## Ba₅Bi₂OTe [P4/mmm]
r2SCAN + SOC results
remark: The undoped crystal's own electrons and holes change the coefficient by 10 μV/K or more up to 10¹⁸ per cm³ at 600 K and up to 10¹⁹ at 900 K, and the second set's often at heavier doping and lower temperature too. Those values hang on the gap, and on giving electrons and holes the same relaxation time. r2SCAN usually makes a gap too narrow. HSE06 gives these bands a gap of 0.39 eV
thermoelectric power of the undoped crystal parallel to the c axis at 900 K: -184 μV K⁻¹

## ThSe2 [Pnma]
HSE06 + SOC results
intrinsic S at 600 K: -2 μV K⁻¹

## AlSb (aluminum antimonide) [F4̄3m]
r2SCAN + SOC results
intrinsic S at 600 K: -110 μV K⁻¹

## In₂Te₂S [C2/m]
r2SCAN + SOC results
intrinsic S at 600 K: -549 μV K⁻¹

## MoAl3 [C2/m]
r2SCAN + SOC results
remark: The undoped crystal's own electrons and holes change the coefficient by 10 μV/K or more up to 10²⁰ per cm³ at 300 K, up to 10²¹ at 600 K and up to 10²¹ at 900 K, and the second set's often at heavier doping and lower temperature too. Those values, of which some even have their sign reversed, hang on the overlap, and on giving electrons and holes the same relaxation time. HSE06 gives these bands a gap of 0.08 eV
Seebeck coeff. (intrinsic, 3rd most conductive direction, 900 K): 26 μV K⁻¹

## CaAu₂SnSe₄ (calcium gold tin selenide) [I222]
r2SCAN + SOC results
intrinsic S at 600 K: -185 μV K⁻¹

## Ba₈As₅F [I4̄]
r2SCAN + SOC results
remark: The undoped crystal's own electrons and holes change the coefficient by 10 μV/K or more up to 10¹⁸ per cm³ at 900 K, and the second set's often at heavier doping and lower temperature too. Those values hang on the gap, and on giving electrons and holes the same relaxation time. r2SCAN usually makes a gap too narrow. HSE06 gives these bands a gap of 1.40 eV
Seebeck coefficient S_a of the undoped material at 600 K: -66 μV K⁻¹

## AgSnAsTe₃ [P2₁/m]
r2SCAN + SOC results
remark: The undoped crystal's own electrons and holes change the coefficient by 10 μV/K or more up to 10¹⁹ per cm³ at 600 K and up to 10²⁰ at 900 K, and the second set's often at heavier doping and lower temperature too. Those values, of which some even have their sign reversed, hang on the gap, and on giving electrons and holes the same relaxation time. r2SCAN usually makes a gap too narrow. HSE06 gives these bands a gap of 0.53 eV
intrinsic S at 600 K: -89 μV K⁻¹
intrinsic S at 900 K: -92 μV K⁻¹

## BiAsSe3 [P21/m]
r2SCAN + SOC results
remark: The undoped crystal's own electrons and holes change the coefficient by 10 μV/K or more up to 10¹⁹ per cm³ at 600 K and up to 10²⁰ at 900 K, and the second set's often at heavier doping and lower temperature too. Those values hang on the gap, and on giving electrons and holes the same relaxation time. r2SCAN usually makes a gap too narrow. HSE06 gives these bands a gap of 0.67 eV
intrinsic S at 900 K: 12 μV K⁻¹

## hexagonal GeSe
r2SCAN + SOC results
remark: The undoped crystal's own electrons and holes change the coefficient by 10 μV/K or more up to 10¹⁹ per cm³ at 300 K, up to 10²⁰ at 600 K and up to 10²⁰ at 900 K, and the second set's often at heavier doping and lower temperature too. Those values, of which some even have their sign reversed, hang on the gap, and on giving electrons and holes the same relaxation time. r2SCAN usually makes a gap too narrow. HSE06 gives these bands a gap of 0.21 eV
thermoelectric power of the undoped crystal parallel to the c axis at 600 K: 4 μV K⁻¹
thermoelectric power of the undoped crystal parallel to the c axis at 900 K: 9 μV K⁻¹

## Al₂GeTe₄ [I4̄]
r2SCAN + SOC results
remark: The undoped crystal's own electrons and holes change the coefficient by 10 μV/K or more up to 10¹⁸ per cm³ at 600 K and up to 10¹⁹ at 900 K, and the second set's often at heavier doping and lower temperature too. Those values hang on the gap, and on giving electrons and holes the same relaxation time. r2SCAN usually makes a gap too narrow. HSE06 gives these bands a gap of 0.88 eV
intrinsic S at 300 K: 152 μV K⁻¹

## TeSe₂O₆ [P2₁/c]
r2SCAN + SOC results
intrinsic S at 900 K: 209 μV K⁻¹

## Sr2CuZn2P3 [P63/mmc]
r2SCAN + SOC results
remark: The undoped crystal's own electrons and holes change the coefficient by 10 μV/K or more up to 10¹⁹ per cm³ at 600 K and up to 10²⁰ at 900 K, and the second set's often at heavier doping and lower temperature too. Those values hang on the gap, and on giving electrons and holes the same relaxation time. r2SCAN usually makes a gap too narrow. HSE06 gives these bands a gap of 0.81 eV
intrinsic S at 600 K: 42 μV K⁻¹
intrinsic S at 900 K: 22 μV K⁻¹

## K₂CdPb intermetallic [Cmcm]
r2SCAN + SOC results
remark: The undoped crystal's own electrons and holes change the coefficient by 10 μV/K or more up to 10¹⁸ per cm³ at 300 K, up to 10¹⁹ at 600 K and up to 10²⁰ at 900 K, and the second set's often at heavier doping and lower temperature too. Those values hang on the gap, and on giving electrons and holes the same relaxation time. r2SCAN usually makes a gap too narrow. HSE06 gives these bands a gap of 0.36 eV
Seebeck coefficient S_a of the undoped material at 300 K: 57 μV K⁻¹
Seebeck coefficient S_a of the undoped material at 600 K: 57 μV K⁻¹
Seebeck coefficient S_a of the undoped material at 900 K: 78 μV K⁻¹
Seebeck tensor component S_bb at 300 K without doping: 293 μV K⁻¹
Seebeck tensor component S_bb at 900 K without doping: 181 μV K⁻¹

## epsilon-InSe
r2SCAN + SOC results
remark: The undoped crystal's own electrons and holes change the coefficient by 10 μV/K or more up to 10¹⁸ per cm³ at 900 K, and the second set's often at heavier doping and lower temperature too. Those values hang on the gap, and on giving electrons and holes the same relaxation time. r2SCAN usually makes a gap too narrow. HSE06 gives these bands a gap of 1.13 eV
thermoelectric power of the undoped crystal parallel to the c axis at 900 K: -8 μV K⁻¹

## SrMg5Sb4 [P-3m1]
HSE06 + SOC results
intrinsic S at 600 K: -153 μV K⁻¹
intrinsic S at 900 K: -156 μV K⁻¹

## BaLa₂TiN₄ (barium lanthanum titanium nitride) [Cmcm]
HSE06 + SOC results
intrinsic S at 900 K: -921 μV K⁻¹

## AgPtAsS₂ [Cmc2₁]
HSE06 + SOC results
intrinsic S at 300 K: -309 μV K⁻¹

## CaY2S4 [Pnma]
r2SCAN + SOC results
intrinsic S at 900 K: -489 μV K⁻¹

## CuAl3As2Se2 [P-4m2]
r2SCAN + SOC results
remark: The undoped crystal's own electrons and holes change the coefficient by 10 μV/K or more up to 10¹⁸ per cm³ at 900 K, and the second set's often at heavier doping and lower temperature too. Those values hang on the gap, and on giving electrons and holes the same relaxation time. r2SCAN usually makes a gap too narrow. HSE06 gives these bands a gap of 1.97 eV
intrinsic S at 600 K: -655 μV K⁻¹

## Sr₄RhNbO₈ (strontium rhodium niobium oxide) [Cmmm]
r2SCAN + SOC results
Seebeck tensor component S_bb at 900 K without doping: 1261 μV K⁻¹
thermoelectric power of the undoped crystal parallel to the c axis at 900 K: -858 μV K⁻¹

## CuInS₂ (copper indium sulfide) [R3m]
HSE06 + SOC results
intrinsic S at 300 K: -46 μV K⁻¹
intrinsic S at 600 K: -36 μV K⁻¹
intrinsic S at 900 K: -29 μV K⁻¹

## Ba₂Ca₂BiSbS [I4mm]
HSE06 + SOC results
Seebeck coefficient S_a of the undoped material at 300 K: 42 μV K⁻¹
Seebeck coefficient S_a of the undoped material at 600 K: -9 μV K⁻¹

## SrCuScS3 [Cmcm]
HSE06 + SOC results
Seebeck coefficient S_a of the undoped material at 900 K: -305 μV K⁻¹
Seebeck tensor component S_bb at 900 K without doping: -496 μV K⁻¹
thermoelectric power of the undoped crystal parallel to the c axis at 900 K: 294 μV K⁻¹